At the rVV10 level, WTlOBr$_4$ (C2/m, no. 12) (biaxially strained by -0.8% in the (100) plane) shows an electronic DOS in a window of about ±0.2 eV centered on the Fermi energy of 0.902 states/eV per atom, an energy relative to the unstrained structure of 1.490 meV per atom and an average in-plane stress (tensile positive) of -1.154 GPa.

According to r2SCAN+SOC, LaYSbTe (R3m, no. 160) has an electronic DOS in a window of about ±0.2 eV centered on the Fermi energy of 0.420 states/eV per atom and a mean Fermi speed of 6.295 10⁵ m/s.

At the r2SCAN+D3(BJ) level, Ta2Nb3C2N3 (P-6m2) (on the lattice of Ta2Mo3C2N3) shows an electronic DOS in a window of about ±0.2 eV centered on the Fermi energy of 0.374 states/eV per atom.

According to DFT-PBEsol, Sr$_2$Au (Pnnm, no. 58) has an electronic DOS in a window of about ±0.2 eV centered on the Fermi energy of 0.582 states/eV per atom, an arithmetic mean of the Voigt and Reuss shear moduli of 9.95 GPa, a VRH Young's modulus of 26.11 GPa, a polycrystalline Poisson's ratio ν (Hill average) of 0.312, a polycrystalline P-wave velocity of 2.653 km/s and a polycrystalline shear wave velocity of 1.385 km/s.

At the r2SCAN+rVV10 level, TaCo$_2$Al (P4/mmm, no. 123) shows an electronic DOS in a window of about ±0.2 eV centered on the Fermi energy of 0.633 states/eV per atom and a mean Fermi speed of 4.181 10⁵ m/s.

At the DFT (LDA) level, BaAl2As2 (R-3m) (on the lattice of BaGa2As2) shows an electronic DOS in a window of about ±0.2 eV centered on the Fermi energy of 0.104 states/eV per atom.

At the HSE12+SOC level, Nb$_4$C$_2$SnS (P-6m2, no. 187) shows an electronic DOS in a window of about ±0.2 eV centered on the Fermi energy of 0.277 states/eV per atom.

According to rVV10, Mo3S3Se2Te (P3m1) has an electronic DOS in a window of about ±0.2 eV centered on the Fermi energy of 0.472 states/eV per atom, an arithmetic mean of the Voigt and Reuss shear moduli of 23.88 GPa, a VRH Young's modulus of 61.35 GPa, a C$_{11}$ of 148.2 GPa, a C$_{12}$ of 10.89 GPa and a C$_{13}$ of 26.72 GPa.